First-principles data

Crystal; Symmetry; System; Theory; Remark; Result
Cr-Co compound CrCo8; I4/mmm; +1.6% uniaxial strain parallel to [100]; DFT-PBEsol; doubtful; "average DOS within approximately ±0.2 eV of the Fermi level 1.251 states/eV per atom; spin polarization around the Fermi energy -57.14 %; maximum site-projected spin moment 1.634 μ_B; strain energy Es 2.553 meV per atom; longitudinal stress in uniaxial tension (+) or compression (−) 4.906 GPa"
MgCd3S3Se; Pmmm; +1.5% (100) biaxial strain; DFT (LDA); -; average DOS within approximately ±0.2 eV of the Fermi level 0.089 states/eV per atom
PdO2F; C2221; -; DFT-r2SCAN; -; "average DOS within approximately ±0.2 eV of the Fermi level 0.456 states/eV per atom; GH 27.34 GPa; Young's modulus (Voigt–Reuss–Hill average) 73.95 GPa; Hill-averaged Poisson ratio 0.352; longitudinal wave speed cL in a polycrystal 4.592 km/s; aggregate shear-wave velocity VS 2.193 km/s"
Ag-Al compound AgAl; Pm-3m; same cell size and shape as AgIn; DFT (LDA); -; "average DOS within approximately ±0.2 eV of the Fermi level 0.457 states/eV per atom; average electron speed at the Fermi level 9.851 10⁵ m/s"
Re3S2Se2Te2; P3m1; -; r2SCAN+D3(BJ); -; average DOS within approximately ±0.2 eV of the Fermi level 0.807 states/eV per atom
Co3Ag4Cu; P2/m; +1.5% biaxial strain in the (001) plane; MS0; -; "average DOS within approximately ±0.2 eV of the Fermi level 0.382 states/eV per atom; spin polarization around the Fermi energy -33.64 %; maximum site-projected spin moment 2.155 μ_B"
Mg3Au4Al; I4/mmm; -; WC; -; average DOS within approximately ±0.2 eV of the Fermi level 0.252 states/eV per atom
tungsten manganese germanide (WMn2Ge); P4/mmm; -; r2SCAN-L; -; "average DOS within approximately ±0.2 eV of the Fermi level 0.375 states/eV per atom; average electron speed at the Fermi level 3.734 10⁵ m/s"
Hf-Pd-Al compound HfPd5Al4; P4/mmm; -; DFT-HSE06; -; average DOS within approximately ±0.2 eV of the Fermi level 0.379 states/eV per atom
barium zinc silicide (BaZn2Si); R3m; -; DFT-r2SCAN; -; "average DOS within approximately ±0.2 eV of the Fermi level 0.438 states/eV per atom; average electron speed at the Fermi level 4.007 10⁵ m/s; GH 29.57 GPa; Young's modulus (Voigt–Reuss–Hill average) 73.41 GPa; elastic constant C11 97.02 GPa; elastic constant C12 33.24 GPa"
niobium boride (NbB2); P6/mmm; same cell size and shape as WB2; r2SCAN+SOC; -; average DOS within approximately ±0.2 eV of the Fermi level 0.323 states/eV per atom
Cu-In-Sn compound Cu5In2Sn2; P-3m1; P = 0.5 GPa; DFT-PBEsol; doubtful: the average over energy may be far from the value at the Fermi level itself, and can even change the other way; average DOS within approximately ±0.2 eV of the Fermi level 0.347 states/eV per atom